First-principles data

Within PBEsol, tetragonal Ag₂Mn₃ in #139 (remark: doubtful) is found to have a lowest optical phonon frequency at Γ (imaginary shown as negative) of 79.36 cm⁻¹.
Within HSE06+D3(BJ), triclinic C₃₄H₂₀F₄O₂ in #2 (at 1.5 GPa) is found to have a lowest optical phonon frequency at Γ (imaginary shown as negative) of 60.50 cm⁻¹.
Within PET-OMat-S (machine-learned potential), Cu2MnGeS4 in I-42m is found to have a lowest optical phonon frequency at Γ (imaginary shown as negative) of 75.83 cm⁻¹.
trigonal Au₆La₂Si in #164 was studied in PBEsol, where its lowest optical phonon frequency at Γ (imaginary shown as negative) equals 47.46 cm⁻¹.
Within rVV10, C28H14Cl2N4 in P-1 (+2.25% biaxial strain in the (001) plane, other dimensions held) is found to have a lowest optical phonon frequency at Γ (imaginary shown as negative) of 45.67 cm⁻¹.
Within r2SCAN+D3(BJ), monoclinic C₂N₂O₆S₂ in #15 (at 3 GPa) is found to have a lowest optical phonon frequency at Γ (imaginary shown as negative) of 70.14 cm⁻¹.
Within PBEsol, tetragonal AlMn₂V₃ in #123 is found to have a lowest optical phonon frequency at Γ (imaginary shown as negative) of 126.1 cm⁻¹.
tetragonal NPdSSc in #123 was studied in PBEsol, where its lowest optical phonon frequency at Γ (imaginary shown as negative) equals -102.1 cm⁻¹, its reflectance R at λ = 589 nm equals 45.57 %, its refractive index n (λ = 589 nm) equals 1.623, its optical constant k at λ = 589 nm equals 2.247, its refractive index n (λ = 193 nm) equals 1.670 and its optical constant k at λ = 193 nm equals 1.774.
monoclinic As₂CsHMoO₉ in #14 was studied in PET-OMat-S (machine-learned potential), where its lowest optical phonon frequency at Γ (imaginary shown as negative) equals 19.51 cm⁻¹.
CsNa2Cl3 in P-3m1 was studied in PBEsol0, where its lowest optical phonon frequency at Γ (imaginary shown as negative) equals 60.29 cm⁻¹.
orthorhombic Al₂LaLuO₆ in #44 was studied in PBEsol, where its lowest optical phonon frequency at Γ (imaginary shown as negative) equals -62.09 cm⁻¹, its orientationally averaged electronic relative permittivity εr,∞ equals 4.465 and its direction-averaged n(0) equals 2.113.
cubic AsRhSr in #198 was studied in SevenNet-0 (machine-learned potential), where its lowest optical phonon frequency at Γ (imaginary shown as negative) equals 32.97 cm⁻¹.
Within PET-OMat-S (machine-learned potential), monoclinic Cu₃HgZn in #15 is found to have a lowest optical phonon frequency at Γ (imaginary shown as negative) of 19.35 cm⁻¹.
Mo4CoRh in F-43m was studied in PBEsol, where its lowest optical phonon frequency at Γ (imaginary shown as negative) equals 72.25 cm⁻¹.
C22H14N2 in P21/c was studied in rVV10, where its lowest optical phonon frequency at Γ (imaginary shown as negative) equals 38.42 cm⁻¹.
triclinic C₂F₆Hg₂O₆S₂ in #2 (at 6 GPa) was studied in r2SCAN+D3(BJ), where its lowest optical phonon frequency at Γ (imaginary shown as negative) equals 35.54 cm⁻¹.
trigonal CHf₄NSi₂ in #164 was studied in PBEsol, where its lowest optical phonon frequency at Γ (imaginary shown as negative) equals 66.30 cm⁻¹.
Within rev-vdW-DF2, tetragonal GaO₃Y in #99 is found to have a lowest optical phonon frequency at Γ (imaginary shown as negative) of 104.0 cm⁻¹.
Within rVV10, monoclinic ordered NbBr₃.₅Cl₀.₅ in #8 is found to have a lowest optical phonon frequency at Γ (imaginary shown as negative) of 39.49 cm⁻¹.
tetragonal V₃Zr in #129 was studied in PBEsol, where its lowest optical phonon frequency at Γ (imaginary shown as negative) equals 38.79 cm⁻¹.
cubic Cu₃O₁₂W₄Y in #204 was studied in SevenNet-l3i5 (machine-learned potential), where its lowest optical phonon frequency at Γ (imaginary shown as negative) equals -124.0 cm⁻¹.
triclinic C₂₀H₁₄F₄O₄ in #2 was studied in r2SCAN+D3(BJ), where its lowest optical phonon frequency at Γ (imaginary shown as negative) equals 34.88 cm⁻¹.
monoclinic GaO₃Sb in #8 was studied in PBEsol, where its lowest optical phonon frequency at Γ (imaginary shown as negative) equals 149.0 cm⁻¹, its orientationally averaged electronic relative permittivity εr,∞ equals 5.129, its photon energy at which the absorption coefficient reaches 10 μm⁻¹ equals 3.491 eV, its reflectance R at λ = 589 nm equals 18.11 %, its refractive index n (λ = 589 nm) equals 2.482 and its optical constant k at λ = 589 nm equals 0.000.
Within rVV10, triclinic C₁₇H₁₀FN₃O₂ in #2 (at 3 GPa) is found to have a lowest optical phonon frequency at Γ (imaginary shown as negative) of 40.73 cm⁻¹.
Within vdW-DF-cx, hexagonal Au₂Lu in #191 (ε_[0001] = +1.2%, uniaxial) is found to have a lowest optical phonon frequency at Γ (imaginary shown as negative) of 50.18 cm⁻¹.
Within r2SCAN+D3(BJ), triclinic C₁₁H₆ClO₃P in #2 is found to have a lowest optical phonon frequency at Γ (imaginary shown as negative) of 34.20 cm⁻¹.
Within MACE-MPA-0 (machine-learned potential), monoclinic CuPbSbTe₃ in #11 is found to have a lowest optical phonon frequency at Γ (imaginary shown as negative) of 20.73 cm⁻¹.
hexagonal Co₇Rh in #187 was studied in PET-OMat-S (machine-learned potential), where its lowest optical phonon frequency at Γ (imaginary shown as negative) equals 119.9 cm⁻¹.
Within MACE-MPA-0 (machine-learned potential), Re2Ir3Zn in P4/mmm is found to have a lowest optical phonon frequency at Γ (imaginary shown as negative) of 63.94 cm⁻¹.
Cu2AlIn5P4S4 in I-42m was studied in MACE-MPA-0 (machine-learned potential), where its lowest optical phonon frequency at Γ (imaginary shown as negative) equals 59.17 cm⁻¹.
Within PBEsol, monoclinic CaO₈Sb₂Sn in #12 (remark: doubtful: it relaxed to a cell whose proportions differ from the given one's by over 8%) is found to have a lowest optical phonon frequency at Γ (imaginary shown as negative) of 77.07 cm⁻¹, an orientationally averaged electronic relative permittivity εr,∞ of 4.517 and a direction-averaged n(0) of 2.125.
Within LDA, antiperovskite Ba3SnO in Pm-3m (+3% uniaxial strain along [001]) is found to have a lowest optical phonon frequency at Γ (imaginary shown as negative) of 34.05 cm⁻¹.